Within GGA-PBE, BiSeCl(001) [#62] (11.7 Å film) (remark: doubtful: this method may have relaxed the cell to another structure than the given one) is found to have an average nearest-neighbor distance of 2.825 angstrom, a distance between the top and bottom atomic planes of the slab of 11.17 angstrom and a minimum distance between any two atoms of 2.700 angstrom.